First-principles data

| Compound | Symmetry | Functional | Result |
|---|---|---|---|
| Ca3Zr2O7 | Cmcm | DFT-r2SCAN | mass per unit volume 4.20 g/cm³; ΔE vs. competing phases 61 meV atom⁻¹; atomization energy per atom 6.60 eV/atom |
| ordered Ga0.5Al0.5As0.5P0.5 | R3m | DFT-HSE06 | κph at 300 K along the most thermally conductive direction, from the BTE at the HSE06 level 53.29 W/(m K) |
| WTeSe | P-3m1 | strained cells' stresses (r2SCAN+rVV10) | longitudinal elastic modulus (AMSET input) 74 GPa |
| LiBC | P63/mmc | r2SCAN with the gap of HSE06, with independent particles | k_film(248 nm) 1.26; n (film, λ = 248 nm) 1.97 |
| BaHfN2 | P4/nmm | DFT-r2SCAN | highest principal lattice thermal conductivity (LTC) at 300 K from an r2SCAN phonon BTE calculation 7.57 W/(m K) |
| Heusler Ni2TiIn | - | revTPSS | mass per unit volume 8.48 g/cm³; density of states at the Fermi level 0.89 per eV per atom |
| CaPd2As2 | I4/mmm | DFT-r2SCAN | E_f -0.80 eV/atom |
| Ti3MoGa2 | P-3m1 | DFT-PBEsol | magnetization M 0.00 μB per atom |